DFT results

hydroxylated α-cristobalite SiO2(101) (single silanols, 4.9 OH/nm²), band of the antisymmetric deformation of CH3 bonded to Al (8 modes per cell) at the reacting site after the step O-SiMe3* + Al2Me6 → O-Al2Me5* + SiMe4 (earlier: SiMe3(NMe2) binds at O-H and loses NMe2 as HNMe2), computational cell 1.6 nm² in area by DFT (PBEsol) (remark: such values missed their lab check in r2SCAN+rVV10; the product may have lower forms) → harmonic freq. (intensity-weighted avg.) 1393 cm⁻¹
intermediate species in the vapor-phase ligand exchange of In(C2H5)2F with Zn(C2H5)2 producing In(C2H5)3 and Zn(C2H5)F, singlet state, after bond formation but before bond cleavage by PBE0-D3(BJ)//ωB97X-D3(BJ) (remark: not checked against measurements) → H_rel (298 K, separated reactants as zero) -73.3 kJ/mol
amorphous In-Zn-O with In:Zn = 1:1, Zn atom (bonded to 4 O; 3.31 Å from the defect) at an O vacancy holding one H (charge +1; as H on metal; the missing O was bonded to 1 In and 2 Zn; nearest metals Zn at 1.7 Å, Zn at 1.9 Å, In at 2.2 Å, Zn at 3.3 Å and Zn at 3.5 Å) by LAK on r2SCAN geometries (remark: such values missed their lab check; a learned potential made the glass) → ⁶⁷Zn quadrupolar coupling constant C_Q 16.8 MHz
Ge in Fd-3m, Ni_Ge at the perfect screw dislocation, Burgers vector 1/2⟨110⟩, line along ⟨110⟩, core structure: glide set, reconstructed with a double period, one defect per 16.1 Å of line by HSE06 on r2SCAN geometries (remark: the same calculation in r2SCAN missed its lab check in Si; an electronic state is unsure) → defect–dislocation binding energy for q = -1, positive for attraction 1.09 eV, defect–dislocation binding energy for q = 0, positive for attraction 1.29 eV
Si0.5Ge0.5(100) 2×1 with a single F bonded to each dimer atom, etch step (*Ge)GeF3 → *GeF + GeF2(g) (GeF2 leaving; once the site has reacted with 2 F2), periodic surface cell, 1.22 nm² in area by transition-state theory on r2SCAN+rVV10 (remark: this method missed its lab check on barriers; one random arrangement of the alloy; other bonds change too; the products lie above the transition state) → lg(k/s⁻¹) for passage over the barrier at 25 °C -7.1, lg(k/s⁻¹) for passage over the barrier at 250 °C 1.7, lg(k/s⁻¹) for passage over the barrier at 600 °C 6.5
Cr-doped rocksalt GaN with 16.7% of the cation sites substituted, fully relaxed, single Ga40Cr8N48 SQS by r2SCAN meta-GGA (remark: the same calculation in HSE06 missed its lab check; an electronic state is unsure) → calculated energy gap (counting any defect levels) 1.22 eV
Ta4N5 in I4/m, Mn on N's site, the lowest of the inequivalent sites by r2SCAN meta-GGA → Mn Bader charge 0.68 e, Mn site moment, m(Mn) 3.36 μB, Ω_rel 2.5 Å3, shortest manganese-nitrogen distance 2.21 Å, shortest manganese-tantalum distance 2.72 Å
Zr(CH3C(CH2)CH3)Br3* → ZrBr3* + CH3C(CH2)CH3* on the Al-terminated D0_23-ZrAl3(110) surface by RPBE//rev-vdW-DF2 (remark: this method puts whole depositions too far uphill) → reaction energy relative to isolated adsorbed species, without coadsorbate interactions 0.12 eV
near-interfacial V_O defect with one S atom added, a-HfO2 on a-SiO2, a-HfO2 side of interface 1, d = 0.3 Å by HSE06 hybrid DFT (remark: one site in one model; the passivant doesn't stay bonded at the defect) → total spin moment in charge state +5 1 μB, d(S–O), shortest bond of the S atom, q = +5 1.441 Å, atomic charge of S in the intrinsic atomic orbital basis, charge state +5 1.16 e, largest local magnetic moment by Hirshfeld analysis, on S, charge state +5 0.53 μB
polar orthorhombic (Pca21) ZrO2 with Sc on 12.5% of the cation sites and W on 6.25% of the cation sites, σ = 0, Zr26Sc4W2O64 SQS (one configuration), monodomain, direction 1 = longest axis, direction 3 = +P defined from the fluorite structure by DFT-LDA (remark: not checked against measurements) → stiffness matrix element C11 363 GPa, stiffness matrix element C22 370 GPa, stiffness matrix element C33 361 GPa, stiffness matrix element C23 123 GPa, stiffness matrix element C13 111 GPa, stiffness matrix element C12 143 GPa
Ga vacancy near the pseudomorphic Al0.5Ga0.5N/GaN(0001) interface, 6.2-Å depth in GaN relative to interface 1, (0001) (Ga-polar) GaN face adjoining Al0.5Ga0.5N, bonded to 4 N atoms by HSE06 hybrid DFT (remark: one site in one model; the defect moves or rebonds away from this site; this method missed its lab check) → thermodynamic charge-state transition energy (+4/+3) from the valence band top of GaN 0.18 eV, E_CBM(GaN) − ε(+4/+3) 3.03 eV, thermodynamic charge-state transition energy (+4/+3) from the valence band top of Al0.5Ga0.5N 0.65 eV, E_CBM(Al0.5Ga0.5N) − ε(+4/+3) 3.50 eV, thermodynamic charge-state transition energy (+3/0) from the valence band top of GaN 0.87 eV, E_CBM(GaN) − ε(+3/0) 2.34 eV
outward F diffusion at the Ni-terminated (100) surface of δ-Ni2Si, axis order b < a < c, 1.9 nm⁻² of F, most stable site (depth ≤ 2.15 Å) to most stable surface site by BEEF-vdW + harmonic transition-state theory on rescaled rev-vdW-DF2 geometries and vibrations (remark: not checked against measurements; rough, as the saddle is mainly a motion of other atoms; the saddle leads to a state with a displaced host atom) → log₁₀(k/s⁻¹) at 200 °C 9.5, log₁₀(k/s⁻¹) at 300 °C 10.1, log₁₀(k/s⁻¹) at 400 °C 10.5